First-principles data

[PBEsol] Au1 Mn1 Pt6 (space group Fm-3m, #225) (remark: not the ground state): compression modulus = 247 GPa
[LAK] Ba2 I2 Mg1 Te2 (space group I4/mmm, #139): enthalpy of formation = -1.7 eV per atom